Q: What does r2SCAN+D3(BJ)-ATM give for ordered YCd$_{0.5}$Mg$_{0.25}$Zn$_{0.25}$AsO (space group I$\bar{4}$2m)?
A: The mean clamped-ion dielectric constant is 8.765 and the directionally averaged long-wavelength refractive index is 2.961.

Q: What does DFT (r2SCAN) give for the (10-10) surface of Ta3V3Rh2 (space group R32) (8.0 Å film)?
A: The mean nearest-neighbour (NN) spacing is 2.528 Å, the film thickness t from the outermost nuclear positions is 6.702 Å and the shortest interatomic contact is 2.472 Å.

Q: What does optB86b-vdW give for CsCl-type AlNi?
A: The density of states within about 0.4 eV of the Fermi energy is 0.440 states/eV per atom.

Q: What does MS-PBEl give for a neutral S vacancy (site 4 of 6) in Ta3WS6Te2 (space group P1) (24-atom cell, from the pure elements) (remark: doubtful: it includes the strain energy of another functional's geometry)?
A: The ΔE$_{f}$ is 2.9 eV.

Task: estimate the DFT (r2SCAN) result for the Cu$_{2}$Pd$_{5}$Ti (100) surface (space group I4/mmm) (thickness t = 9.8 Å).
Answer: density of states within about 0.2 eV of the Fermi energy 0.332 states/eV per atom

Task: estimate the DFT (r2SCAN) result for a nanosheet of ordered Sn$_{0.5}$Ge$_{0.5}$S$_{0.75}$Se$_{1.25}$ (remark: doubtful).
Answer: EA 5.7 eV

Q: What does DFT (PBEsol) give for Au substituting for Pt in Ru5Pt4 (space group I4/mmm) (1 in 12)?
A: The density of states within about 0.4 eV of the Fermi energy is 0.971 states/eV per atom.

Q: What does r2SCAN+D3(BJ)-ATM give for the (11-20) surface of In2AlNAs2 (space group P3m1) (7.9 Å film)?
A: The surface energy is 0.6 J/m².

Q: What does DFT (r2SCAN) give for Mo$_{2}$PtTi$_{3}$ (space group P4/mmm)?
A: The density of states within about 0.4 eV of the Fermi energy is 0.946 states/eV per atom.

Q: What does hybrid DFT (HSE06) give for a neutral hafnium-on-platinum antisite defect (HfPt) in HfMgPt$_{2}$Sb$_{2}$ (space group Fdd2) (24-atom supercell, elemental reference states) (remark: doubtful: it includes the strain energy of another functional's geometry)?
A: The ΔE$_{f}$ is 5.2 eV.

Task: estimate the DFT (r2SCAN) result for N substituting for O (next to 2 Ir) in Ba3CaIr2O9 (space group P-3m1) (3.7% N).
Answer: density of states within about 0.4 eV of the Fermi energy 0.234 states/eV per atom, spin polarisation near the Fermi level -67.74 %, total spin magnetic moment of the cell 9 μ_B and largest local spin magnetic moment μ$_{spin}$ 0.967 μ_B

Q: What does HISS give for AuIn$_{8}$ (space group I4/mmm)?
A: The density of states within about 0.2 eV of the Fermi energy is 0.365 states/eV per atom.